Bi2Sb4Se6Te3 (C2/m), sheet, 2 layers by PBE+D3(BJ) -> orientationally averaged effective hole mass (harmonic average) 0.341 mₑ
ZnMg$_{3}$SiGeO$_{8}$ (P3m1, No. 156) by PBEsol+D3(BJ) (remark: doubtful) -> orientationally averaged effective hole mass (harmonic average) 1.569 mₑ
Ca2ZnWO6 (P21/c) by LDA -> orientationally averaged effective hole mass (harmonic average) 0.765 mₑ
Al4As3P (P-43m) by LAK -> orientationally averaged effective hole mass (harmonic average) 0.303 mₑ, Voigt–Reuss–Hill shear modulus 50.34 GPa, E$_{VRH}$ 124.2 GPa, ω$_{max}$(Γ) of the simulation cell 405.3 cm-1, mixing enthalpy with respect to F$\bar{4}$3m AlP and F$\bar{4}$3m AlAs 7.232 meV atom⁻¹, Poisson's ratio (Hill) 0.234
PtCs$_{2}$Cl$_{3}$Br$_{3}$ (R3m, No. 160) by GGA-PBE (remark: doubtful) -> orientationally averaged effective hole mass (harmonic average) 1.884 mₑ
Zn$_{4}$CdMg$_{3}$O$_{8}$ (R$\bar{3}$m, No. 166) by mBJ (remark: doubtful) -> orientationally averaged effective hole mass (harmonic average) 0.832 mₑ
delta-gallium selenide (P6$_{3}$mc, No. 186), sheet, 2-layer by GLLB-SC -> orientationally averaged effective hole mass (harmonic average) 2.945 mₑ
ilmenite-type lithium niobate (R$\bar{3}$, No. 148) by GGA-PBEsol -> orientationally averaged effective hole mass (harmonic average) 1.798 mₑ
BN (P-6m2), sheet, 1 layer by GGA-PBEsol -> orientationally averaged effective hole mass (harmonic average) 0.633 mₑ
Ga$_{5}$AlIn$_{2}$O$_{12}$ (P1, No. 1) by GGA-PBE -> orientationally averaged effective hole mass (harmonic average) 3.485 mₑ, mixing enthalpy with respect to Cm InGa$_{3}$O$_{6}$ and Cm InAl$_{3}$O$_{6}$ 2.363 meV atom⁻¹
alpha-molybdenum ditelluride, sheet, layer count 1 by rev-vdW-DF2 -> orientationally averaged effective hole mass (harmonic average) 0.684 mₑ
Ga$_{2}$Sc$_{3}$N$_{5}$ (I4/mmm, No. 139) by r²SCAN -> orientationally averaged effective hole mass (harmonic average) 0.330 mₑ
SnHfSe$_{4}$ (C2/m, No. 12), sheet, layer count 1 by PBE+D3(BJ) -> orientationally averaged effective hole mass (harmonic average) 0.267 mₑ
Mg$_{3}$CaSe$_{4}$ (Pm$\bar{3}$m, No. 221) by LDA -> orientationally averaged effective hole mass (harmonic average) 0.312 mₑ, Voigt–Reuss–Hill shear modulus 43.29 GPa, E$_{VRH}$ 106.0 GPa, ω$_{max}$(Γ) of the simulation cell 268.5 cm-1, mixing enthalpy with respect to Fm$\bar{3}$m MgSe and Fm$\bar{3}$m CaSe 40.49 meV atom⁻¹, Poisson's ratio (Hill) 0.225
SnGeSi2O8 (Pm) by GGA-PBE -> orientationally averaged effective hole mass (harmonic average) 1.563 mₑ, mixing enthalpy with respect to Pmn21 GeSiO$_{4}$ and Pmn21 SnSiO$_{4}$ 17.68 meV atom⁻¹
GeSb$_{2}$S$_{2}$Te$_{2}$ (R3m, No. 160) by LDA -> orientationally averaged effective hole mass (harmonic average) 0.526 mₑ
InScN$_{2}$ (C2/m, No. 12) by GGA-PBE -> orientationally averaged effective hole mass (harmonic average) 0.724 mₑ
Sb$_{2}$SeTe$_{2}$ (R3m, No. 160), sheet, layer count 1 by PBE+D3(BJ) -> orientationally averaged effective hole mass (harmonic average) 0.306 mₑ
Hg$_{2}$CdMg$_{2}$S$_{2}$Te$_{3}$ (Cm, No. 8) by LDA -> orientationally averaged effective hole mass (harmonic average) 0.448 mₑ, mixing enthalpy with respect to Cm Cd$_{3}$Hg$_{2}$S$_{2}$Te$_{3}$ and Cm Mg$_{3}$Hg$_{2}$S$_{2}$Te$_{3}$ -3.456 meV atom⁻¹
strontium plumbate (SrPbO$_{3}$) (Imma, No. 74) by GGA-PBEsol (remark: doubtful) -> orientationally averaged effective hole mass (harmonic average) 0.769 mₑ
CsTlSnF6 (P3m1) by PBE+SOC (remark: doubtful) -> orientationally averaged effective hole mass (harmonic average) 2.977 mₑ
Hf$_{4}$Sr$_{2}$PbBaO$_{12}$ (P4/mmm, No. 123) by r²SCAN (remark: doubtful) -> orientationally averaged effective hole mass (harmonic average) 1.399 mₑ
tin dioxide (SnO$_{2}$) (P6$_{3}$mc, No. 186), sheet, 3-layer by LDA -> orientationally averaged effective hole mass (harmonic average) 3.906 mₑ
SbPO4, sheet by GLLB-SC -> orientationally averaged effective hole mass (harmonic average) 1.397 mₑ
rock-salt lithium chloride by GGA-PBEsol -> orientationally averaged effective hole mass (harmonic average) 1.144 mₑ
AlGa$_{4}$Sb$_{5}$ (R3m, No. 160) by PBE+D3 -> orientationally averaged effective hole mass (harmonic average) 0.055 mₑ
Pb2SSe (Pmn21) by GGA-PBE (remark: doubtful: the gap is so narrow that the bands may be inverted) -> orientationally averaged effective hole mass (harmonic average) 0.109 mₑ
HgSnSe$_{2}$ (Cm, No. 8), sheet, layer count 1 by PBE+D3(BJ) -> orientationally averaged effective hole mass (harmonic average) 0.848 mₑ
Na$_{4}$KCs$_{3}$Se$_{4}$ (P$\bar{4}$3m, No. 215) by RPBE -> orientationally averaged effective hole mass (harmonic average) 1.923 mₑ
Al$_{4}$GaScIn$_{2}$O$_{12}$ (P1, No. 1) by LDA (remark: doubtful) -> orientationally averaged effective hole mass (harmonic average) 4.149 mₑ
Zn$_{6}$CdMgO$_{8}$ (Cm, No. 8) by PBE+D3(BJ) -> orientationally averaged effective hole mass (harmonic average) 0.546 mₑ, mixing enthalpy with respect to Cm CdZn$_{3}$O$_{4}$ and Cm MgZn$_{3}$O$_{4}$ 3.992 meV atom⁻¹
Mg$_{4}$CdO$_{5}$ (Cm, No. 8) by PBE+D4 (remark: doubtful) -> orientationally averaged effective hole mass (harmonic average) 2.304 mₑ